{"compound": "O vacancy in the vicinity of the a-InGaZnO4/a-SiO2 interface (model no. 2)", "system": "2.3 Å into the amorphous InGaZnO4 from interface 1, total charge +1, reaction: H in the O vacancy → the vacancy + H on a nearby anion", "method": "HSE06 + transition-state theory with a kT/h prefactor", "remark": "one path at one site in one model; may include a change elsewhere in the stack; the products have a lower arrangement; the end differs between HSE06 and r2SCAN; not checked against measurements", "log10 of the ZPE-corrected reverse rate constant in s⁻¹ at 125 °C": -10.2, "log10 of the ZPE-corrected reverse rate constant in s⁻¹ at 400 °C": -0.5}
{"compound": "surface step CH2C(C)CH2* + O* → CH2C(C)CH* + OH* on the (10-15) face of ruthenium", "method": "rev-vdW-DF2", "transition-state C–H bond length for the bond being broken [Å]": 1.50, "H-O separation at the saddle point for the nascent bond [Å]": 1.17, "magnitude of the imaginary vibrational wavenumber at the saddle point, slab kept rigid [cm-1]": 1360, "q_ads(TS), net Bader charge [e]": -1.46, "E_ZPE(TS) − E_ZPE(IS) [eV]": -0.17}